Computed values

AlCl₃* dissociation into AlCl₂* and Cl* on Al-terminated Al₃Ta(110) with 5.7 preadsorbed I atoms per nm², supercell area of 1.4 nm² | r2SCAN+rVV10//rev-vdW-DF2 (remark: the same calculation in rev-vdW-DF2 missed its lab check on clean surfaces' barriers; it binds differently on the clean surface) | ΔE_TS relative to the clean surface (gas-phase reference for both) 1.22 eV
reaction Ru(EtCp)(dmpd)* → Ru(EtCp)* + dmpd* on Ru(10-15) precovered with 1.2 dmpd per nm², 1.69 nm² cell, dmpd: 2,4-dimethylpentadienyl | rev-vdW-DF2 (remark: this method missed its lab check on clean surfaces' barriers; the clean surface was searched harder than the layer) | ΔE_TS relative to the clean surface (gas-phase reference for both) 1.92 eV
CH₃CH₂I* → C₂H₅* + I* on EtCp-precovered Ir(111) (1.9 EtCp/nm²), supercell area of 1.61 nm² | RPBE//rev-vdW-DF2 (remark: the clean surface's cell may differ in width; further bonds break past the saddle) | ΔE_TS relative to the clean surface (gas-phase reference for both) 0.36 eV
the reaction MoO2F2* + Si* → MoO2F* + SiF* on Mo(110) precovered with 10.7 Si per nm², 1.12 nm² cell | r2SCAN+rVV10//rev-vdW-DF2 (remark: the same calculation in rev-vdW-DF2 missed its lab check on clean surfaces' barriers; the surface itself rearranges) | ΔE_TS relative to the clean surface (gas-phase reference for both) 2.01 eV
CH₃CH₂I(ads) → C₂H₅(ads) + I(ads) on Me-amd-precovered (2.5 nm⁻²) Rh(111), 1.57 nm² cell, Me-amd: N,N'-dimethylacetamidinate | r2SCAN+rVV10//rev-vdW-DF2 (remark: the same calculation in rev-vdW-DF2 missed its lab check on clean surfaces' barriers; the slab's lower magnetic state isn't used; the clean surface's cell may differ in width) | ΔE_TS relative to the clean surface (gas-phase reference for both) 0.24 eV
reaction Cu(dmap)2* → Cu(dmap)* + dmap* on Al-terminated θ-CuAl2(001) precovered with 2.7 CH3CH(CH2)CH3 per nm², 1.83 nm² cell, dmap: 1-dimethylamino-2-propoxide | r2SCAN+rVV10//rev-vdW-DF2 (remark: the same calculation in rev-vdW-DF2 missed its lab check on clean surfaces' barriers; the surface itself rearranges; the layer rearranges into a higher form than its reference, and a lower one may exist; the search may have missed a lower arrangement of the layer; it binds differently on the clean surface; the clean surface's value is doubtful) | ΔE_TS relative to the clean surface (gas-phase reference for both) 0.21 eV
the reaction SiH2I2* → SiH2I* + I* on Co/Si-terminated CoSi(100) precovered with 1.3 iPr-amd per nm², 1.56 nm² cell, iPr-amd: N,N'-diisopropylacetamidinate | optB88-vdW//rev-vdW-DF2 (remark: the same calculation in rev-vdW-DF2 missed its lab check on clean surfaces' barriers; the clean surface's cell may differ in width) | ΔE_TS relative to the clean surface (gas-phase reference for both) 0.78 eV
reaction Ni(Me-amd)2* + H* → Ni(Me-amd)* + HMe-amd* on Ni/Si-terminated NiSi(111) precovered with 2.6 H per nm², 1.54 nm² cell, HMe-amd: N,N'-dimethylacetamidine, Me-amd: N,N'-dimethylacetamidinate | r2SCAN+rVV10//rev-vdW-DF2 (remark: the same calculation in rev-vdW-DF2 missed its lab check on clean surfaces' barriers; the clean surface's cell may differ in width) | ΔE_TS relative to the clean surface (gas-phase reference for both) 0.18 eV